(010) Cu2CdGeS3Te surface (space group Cm), 15.8 Å film / r2SCAN-L / ionisation energy 5.4 eV
HfS2Br2, 2D sheet / LDA / ionisation energy 6.3 eV
VNbO4 (space group C2/m), (001) surface, 6.2 Å film / HSE06 / ionisation energy 5.5 eV
(100) ordered In0.8Ga0.2As0.4Sb0.6 surface (space group I-4m2), 4.4 Å film / PBEsol / ionisation energy 4.7 eV
scandium(III) selenide (Sc2Se3) (space group R-3m), 2D sheet, 1 layer / LDA / ionisation energy 6.4 eV
(11-20) ordered In0.4Ga0.6As0.2Sb0.8 surface (space group R3m), 4.4 Å film / r2SCAN+D3(BJ) / ionisation energy 5.1 eV
Ba2HgPSb (space group P21/m), (100) surface, 7.6 Å film / PBEsol / ionisation energy 3.0 eV
CuP2BiSe6 (space group R-3), sheet, 1 layer / vdW-DF3-opt2 (remark: doubtful) / ionisation energy 5.9 eV